First-principles data

- SrCsSb in No. 129: PBEsol bulk modulus B 16 GPa
- PtY3 in No. 62, (001) surface plane, 6.4 Å slab: r2SCAN average distance from each atom to its closest neighbor 2.735 angstrom, z_max − z_min of the slab's atomic positions 4.495 angstrom, separation of the closest pair of atoms 2.710 angstrom